First-principles data

HfNAt (Pmmn) / vdW-DF2 / min. optical phonon freq. at Γ (imag. as negative): 30.52 cm^-1
Al4 Ni1 Pt2 Rh1 (Imm2) / GGA-PBEsol / min. optical phonon freq. at Γ (imag. as negative): 62.79 cm^-1
B2 Ga1 N1 Sb2 (P3m1) / SevenNet-0 (machine-learned potential) / min. optical phonon freq. at Γ (imag. as negative): 54.32 cm^-1
Fe6PtPd (Fm-3m) / EAM (force field) / min. optical phonon freq. at Γ (imag. as negative): 72.99 cm^-1
Cl6 Ga1 Sb1 (C2) / PET-MAD-S 1.6+D3(BJ) (machine-learned potential) / min. optical phonon freq. at Γ (imag. as negative): -42.26 cm^-1
Ni4 Ru1 Ta1 (F-43m) / SevenNet-0 (machine-learned potential) / min. optical phonon freq. at Γ (imag. as negative): 32.89 cm^-1
ordered Rb0.25K0.75I (Cmmm) / GGA-PBEsol / min. optical phonon freq. at Γ (imag. as negative): 26.37 cm^-1
Ir1 Pt3 W4 (Fmm2) / PET-OMat-S (machine-learned potential) / min. optical phonon freq. at Γ (imag. as negative): 91.62 cm^-1
Cr1 I6 Mg1 Rb1 (P312) / PET-OMat-S (machine-learned potential) / min. optical phonon freq. at Γ (imag. as negative): 34.02 cm^-1
Ag7 Mg1 (Fmmm) / PET-OMAD-S (machine-learned potential) / min. optical phonon freq. at Γ (imag. as negative): 78.76 cm^-1
Al3 Cu5 (P3m1) / r²SCAN / min. optical phonon freq. at Γ (imag. as negative): 50.41 cm^-1
OsPt4Ni3 (I4/mmm) / MACE-MPA-0 (machine-learned potential) / min. optical phonon freq. at Γ (imag. as negative): 82.12 cm^-1
B1 PbS, +0.5% biaxial strain in the (110) plane / PET-MAD-S 1.6 (machine-learned potential) / min. optical phonon freq. at Γ (imag. as negative): 64.46 cm^-1
SrPdBi2O6 (R3) / vdW-DF2 / min. optical phonon freq. at Γ (imag. as negative): 74.45 cm^-1
C2 Ta1 V2 (Immm) / GGA-PBEsol / min. optical phonon freq. at Γ (imag. as negative): 152.4 cm^-1
Ni2 Pt1 Si1 (I-4m2) / MACE-MPA-0 (machine-learned potential) / min. optical phonon freq. at Γ (imag. as negative): 103.5 cm^-1
Si2HCl5 (P21/c) / r²SCAN+D3(BJ) / min. optical phonon freq. at Γ (imag. as negative): 19.91 cm^-1
ordered ZnS0.25Te0.75 (P3m1) / GGA-PBEsol / min. optical phonon freq. at Γ (imag. as negative): 33.35 cm^-1
InAl11O17 (P63/mmc), +1% biaxial strain in the (10-10) plane / r²SCAN / min. optical phonon freq. at Γ (imag. as negative): 38.03 cm^-1 / average high-frequency dielectric constant: 3.068 / isotropically averaged refractive index n(λ → ∞): 1.752
Co13 Sn3 (Pm-3m) / PET-OMat-S (machine-learned potential) / min. optical phonon freq. at Γ (imag. as negative): -91.06 cm^-1
Cl6 Cr1 Cs2 In1 (Fm-3m) / GGA-PBEsol (remark: not the ground state) / min. optical phonon freq. at Γ (imag. as negative): 32.95 cm^-1
alpha-cristobalite GeO2 / rev-vdW-DF2 / min. optical phonon freq. at Γ (imag. as negative): 88.31 cm^-1
β-InSe (P63/mmc), -1% uniaxial strain along [0001] / DFT-LDA / min. optical phonon freq. at Γ (imag. as negative): 22.76 cm^-1
K1 Li1 Te2 Zn1 (I-4m2) / DFT-LDA / min. optical phonon freq. at Γ (imag. as negative): 73.20 cm^-1